Simulation summary

At the HSE06 on r2SCAN geometries level, an O atom (neighbours Zn at 2.04 Å (which has 4 O), Zn at 2.07 Å (5 O), In at 2.13 Å (5 O), In at 2.13 Å (6 O); 2.55 Å from the defect) at interstitial H (charge 0; as H on metal; nearest metals Zn at 1.7 Å, In at 2.4 Å, Ga at 2.5 Å, Ga at 2.6 Å and In at 3.0 Å) in a-InGaZnO4 (cooling rate 3 K/ps) (remark: a learned potential made the glass; this form is never the stable one in HSE06) shows a s-channel spin population in the atom's projector augmented-wave sphere of 0.002 electrons and a p spin population ρ_p inside the atom's PAW sphere of 0.044 electrons.